First-principles data

* rhombohedral CsTlSe2O8 (space group R-3): HSE06 calculated minimum direct band gap 4.00 eV, calculated band-gap energy (incl. SOC) 3.86 eV, calculated minimum direct band gap with spin-orbit coupling 3.99 eV
* monoclinic GaFe2CrN (space group C2/m): r2SCAN stiffness coefficient c11 240 GPa, stiffness coefficient c12 107 GPa, stiffness coefficient c13 55.9 GPa, stiffness coefficient c22 312 GPa, stiffness coefficient c23 60.5 GPa, stiffness coefficient c33 273 GPa
* cubic SnCoFe2 (space group F-43m): r2SCAN average Fe Bader charge 0.09 e, average Co Bader charge -0.31 e, average Sn Bader charge 0.12 e
* cubic HfRhSr2O6 (space group Fm-3m): r2SCAN L* value 45, a* -2, CIELAB yellow-blue coordinate b* 0.00, C*ab 2